Computed values

ZnTe (F-43m) (in shear on (111) along [11-2], other stresses relaxed) was studied in HSE06 on r2SCAN geometries (remark: the same calculation in r2SCAN missed its lab check; a rough estimate, from a coarse k-mesh; another distortion may set in much earlier), where its ideal shear strength (estimated at r2SCAN's peak strain) equals 4.16 GPa.
Within r2SCAN, an ordered alloy with tin at a site fraction x = 1/8 on the indium sublattice of InP (F-43m) (charge-neutral In7SnP8 cell with F-43m symmetry, sheared on the (111) plane in the [11-2] direction, remaining stresses relaxed to zero) (remark: not checked against measurements; another distortion may set in much earlier; earlier instabilities weren't tested) is found to have an ideal shear strength (first peak of the true stress) of 3.60 GPa, an engineering shear strain at the peak stress of 45.5 % and a change in the ideal shear strength from the pure host's of -24.2 %.